Computed values

Q: What does PBE0@PBE give for SrAl<sub>2</sub>HfO<sub>6</sub> (space group P4/mmm)?
A: The calculated minimum direct band gap is 5.311 eV.